Simulation summary

| Formula | Symmetry | Theory | Cell parameter a [Å] | Length of lattice vector b [Å] | c-axis lattice parameter [Å] | Conventional-cell β [deg] |
|---|---|---|---|---|---|---|
| CsCuCrF₆ | C2/c | PBE+U | 10.24 | 10.76 | 7.225 | 132.7 |